Simulation summary

With PBEsol+DMFT, we obtain for W2Mo2Ni [P1] a max. long-lived d moment (PM state) of 0.128 μ_B, a max. instantaneous d moment of 1.738 μ_B and a quasi-particle mass in units of the bare band mass of 1.169.
Calculations on a (100)-oriented Nb2 Si2 W1 surface [P4/mbm] (13.1 Å thick) with HSE12s yield a density of states within about 0.2 eV of the Fermi energy of 0.365 states/eV per atom.
Calculations on Zn on the Pt site (Zn_{Pt}) in La4 Pt1 [I4/m] (1 out of 5) with r2SCAN yield a substitutional energy of 1.63 eV.
With HSE06, we obtain for a (001)-oriented Cu2 La1 Ni1 surface [P-1] (18.0 Å thick) a density of states within about 0.2 eV of the Fermi energy of 0.456 states/eV per atom.
Calculations on Au on the Cu site (Au_{Cu}) in Cd1 Cu2 Ge1 Te4 [I-42m] (1 out of 8) with PBE0 yield a calculated gap between the highest occupied and lowest unoccupied levels of 1.099 eV.
With PBEsol, we obtain for Mo8 Ti1 [I4/mmm] a C33 of 464.6 GPa, a C44 of 96.39 GPa, a Poisson's ratio from the Hill-averaged bulk and shear moduli of 0.307, a speed of sound (longitudinal, polycrystalline) of 6.473 km/s, a S-wave velocity of the polycrystalline material of 3.418 km/s and a θD from the mean sound velocity of 458.2 K.
Calculations on a neutral H interstitial in YScAs2O8 [I-4m2] (36-atom cell) with HLE17 yield a M_tot per cell of 1 μ_B and a maximum site-projected spin moment of 0.245 μ_B.
With r2SCAN+SOC, we obtain for Pt2Pd3Cu [P4/mmm] a density of states within about 0.2 eV of the Fermi energy of 1.320 states/eV per atom.